Computed values

Bi2Te2O5(TeO3)2 (P21/c), electrons; HSE06; Seebeck coefficient at 300 K (doping 1e+18 per cm³) -592 μV/K; Seebeck coefficient at 300 K (doping 1e+19 per cm³) -394 μV/K; Seebeck coefficient at 300 K (doping 1e+20 per cm³) -204 μV/K; Seebeck coefficient at 300 K (doping 1e+21 per cm³) -51 μV/K
SrTeO4 (Pbcn), electrons; r2SCAN + SOC; Seebeck coefficient at 300 K (doping 1e+21 per cm³) -17 μV/K
Cu<sub>2</sub>Nd<sub>4</sub>O<sub>7</sub> (C2/m, No. 12), p-type carriers; HSE06; Seebeck coefficient at 300 K (doping 1e+18 per cm³) 731 μV/K; Seebeck coefficient at 300 K (doping 1e+19 per cm³) 532 μV/K; Seebeck coefficient at 300 K (doping 1e+20 per cm³) 334 μV/K; Seebeck coefficient at 300 K (doping 1e+21 per cm³) 131 μV/K
Ga<sub>2</sub>Hf (I4<sub>1</sub>/amd, No. 141), p-type carriers; HSE06 + SOC; Seebeck coefficient at 300 K (doping 1e+18 per cm³) 3 μV/K; Seebeck coefficient at 300 K (doping 1e+19 per cm³) 3 μV/K; Seebeck coefficient at 300 K (doping 1e+20 per cm³) 4 μV/K; Seebeck coefficient at 300 K (doping 1e+21 per cm³) 5 μV/K
magnesium thioaluminate (Pnma, No. 62), mobile electrons; HSE06 + SOC; Seebeck coefficient at 300 K (doping 1e+21 per cm³) -32 μV/K
CuNa<sub>2</sub>P (Cmcm, No. 63), p-type carriers; HSE06 + SOC; Seebeck coefficient at 300 K (doping 1e+18 per cm³) 452 μV/K; Seebeck coefficient at 300 K (doping 1e+19 per cm³) 260 μV/K; Seebeck coefficient at 300 K (doping 1e+20 per cm³) 107 μV/K; Seebeck coefficient at 300 K (doping 1e+21 per cm³) 69 μV/K
CaSr<sub>2</sub>Te<sub>3</sub> (P-3m1, No. 164), mobile electrons; HSE06 + SOC; Seebeck coefficient at 300 K (doping 1e+18 per cm³) -477 μV/K; Seebeck coefficient at 300 K (doping 1e+19 per cm³) -282 μV/K; Seebeck coefficient at 300 K (doping 1e+20 per cm³) -111 μV/K; Seebeck coefficient at 300 K (doping 1e+21 per cm³) -28 μV/K
InBi<sub>3</sub>S<sub>6</sub> (R3m, No. 160), p-type carriers; r2SCAN + SOC (remark: The undoped crystal's own electrons and holes change the coefficient by 10 μV/K or more up to 10¹⁸ per cm³ at 600 K and up to 10¹⁹ at 900 K, and the second set's often at heavier doping and lower temperature too. Those values, of which some even have their sign reversed, hang on the gap, and on giving electrons and holes the same relaxation time. r2SCAN usually makes a gap too narrow. HSE06 gives these bands a gap of 0.81 eV); Seebeck coefficient at 300 K (doping 1e+20 per cm³) 110 μV/K
magnesium metasilicate (Pbca, No. 61), p-type carriers; HSE06 (remark: The holes are so heavy that they may hop rather than move in bands, which the calculation assumes); Seebeck coefficient at 300 K (doping 1e+18 per cm³) 724 μV/K; Seebeck coefficient at 300 K (doping 1e+19 per cm³) 526 μV/K; Seebeck coefficient at 300 K (doping 1e+20 per cm³) 328 μV/K; Seebeck coefficient at 300 K (doping 1e+21 per cm³) 133 μV/K
Ga<sub>2</sub>Ca<sub>5</sub>Sb<sub>6</sub> (Pbam, No. 55), p-type carriers; r2SCAN + SOC (remark: The undoped crystal's own electrons and holes change the coefficient by 10 μV/K or more up to 10¹⁹ per cm³ at 300 K, up to 10²⁰ at 600 K and up to 10²⁰ at 900 K, and the second set's often at heavier doping and lower temperature too. Those values, of which some even have their sign reversed, hang on the gap, and on giving electrons and holes the same relaxation time. r2SCAN usually makes a gap too narrow. HSE06 gives these bands a gap of 0.30 eV); Seebeck coefficient at 300 K (doping 1e+18 per cm³) 3 μV/K; Seebeck coefficient at 300 K (doping 1e+21 per cm³) 8 μV/K
BaAl2Si3O4N4 (Cmc21), electrons; r2SCAN + SOC; Seebeck coefficient at 300 K (doping 1e+21 per cm³) -22 μV/K
ScYBa<sub>2</sub>S<sub>5</sub> (Cmc2<sub>1</sub>, No. 36), mobile electrons; r2SCAN + SOC; Seebeck coefficient at 300 K (doping 1e+21 per cm³) -29 μV/K